Simulation summary

compound; symmetry; functional; magnetic moment [μB per atom]
Sr2ScTaO6; P21/c, monoclinic; r2SCAN; 0.00